Calculations on the gas-phase addition pathway from WO2Cl2 + HI to WO(OH)Cl2I with ωB97X-D3(BJ) yield a H-I distance (broken bond, in the product) of 3.14 Å, a H-I Mayer bond order (broken bond, in the product) of 0.00, a W-I distance (new bond in the product) of 2.66 Å, a W-I Mayer bond order (new bond in the product) of 1.02, a H-O distance (new bond in the product) of 0.96 Å and a H-O Mayer bond order (new bond in the product) of 0.93. With ωB97X-D3(BJ), we obtain for the saddle point for the gas-phase HfI4 + N2H4 → Hf(NH2NH)I3 + HI protonolysis reaction (singlet path) a H-I distance (forming bond) of 1.76 Å and a H-I Mayer bond order (forming bond) of 0.74. With ωB97X-D3(BJ), we obtain for the transition state for protolytic elimination of HI from TiI4 + (CH3)2NNH2 to form Ti(CH3N(CH3)NH)I3 in the gas phase (singlet path) a H-I distance (forming bond) of 2.13 Å and a H-I Mayer bond order (forming bond) of 0.49. With ωB97X-D3(BJ), we obtain for the transition state (TS) of HfI4(g) + C6H5OH(g) → Hf(OC6H5)I3(g) + HI(g) (singlet path; second reactant: a molecular model of a phenolic hydroxyl; surface modeled: an oxidised carbon mask, or a resist) a H-I distance (forming bond) of 1.73 Å and a H-I Mayer bond order (forming bond) of 0.73. With ωB97X-D3(BJ), we obtain for the saddle point for the gas-phase HfI4 + CH3OH → Hf(CH3O)I3 + HI protonolysis reaction (singlet path) a H-I distance (forming bond) of 1.72 Å and a H-I Mayer bond order (forming bond) of 0.76. With ωB97X-D3(BJ), we obtain for the saddle point for the gas-phase SiH2I2 + CH3OH → SiH2IOCH3 + HI protonolysis reaction (singlet path) a H-I distance (forming bond) of 2.21 Å and a H-I Mayer bond order (forming bond) of 0.26. Calculations on the transition state of the gas-phase reaction HfI4 + cyclo[NHSiH2NHSiH2] → Hf(cyclo[NSiH2NHSiH2])I3 + HI (singlet path; second reactant: a molecular model of a silazane ring of two Si; surface modeled: silicon nitride) with ωB97X-D3(BJ) yield a H-I distance (forming bond) of 1.69 Å and a H-I Mayer bond order (forming bond) of 0.78. Calculations on the transition state of the gas-phase protolysis SiH2I2 + HCl → SiH2ClI + HI (singlet path) with ωB97X-D3(BJ) yield a H-I distance (forming bond) of 2.25 Å and a H-I Mayer bond order (forming bond) of 0.20. With ωB97X-D3(BJ), we obtain for the entrance-channel complex of the gas-phase HfI4 + Si(OH)2(OSiH3)2 → Hf(OSi(OH)(OSiH3)2)I3 + HI reaction (singlet; second reactant: a molecular model of a geminal silanol; surface modeled: silica) a H-I distance (bond that the reaction forms) of 2.90 Å and a H-I Mayer bond order (bond that the reaction forms) of 0.00. Calculations on the activated complex of the gas-phase reaction in which SiH2Cl2 silylates TaI5 to yield Ta(SiHCl2)I4 and HI (singlet path) with ωB97X-D3(BJ) yield a H-I distance (forming bond) of 1.71 Å and a H-I Mayer bond order (forming bond) of 0.66. With ωB97X-D3(BJ), we obtain for the pre-reaction complex of the gas-phase reaction HfI4 + HOSiH2OSiH2OH → Hf(OSiH2OSiH2OH)I3 + HI (singlet; path: proton relay through the neighboring OH; second reactant: a molecular model of a pair of neighbouring silanols; surface modeled: silica) a H-I distance (bond that the reaction forms) of 2.72 Å, a H-I Mayer bond order (bond that the reaction forms) of 0.04, a H-O distance (bond that the reaction forms) of 3.31 Å and a H-O Mayer bond order (bond that the reaction forms) of 0.00. Calculations on a reaction intermediate for the protolytic cleavage NbI5 + N2H4 → Nb(NH2NH)I4 + HI (gas phase) (singlet, whose only reacting bonds are the old H-N and the new Nb-N) with ωB97X-D3(BJ) yield a H-I distance (bond that the reaction forms) of 2.38 Å and a H-I Mayer bond order (bond that the reaction forms) of 0.25.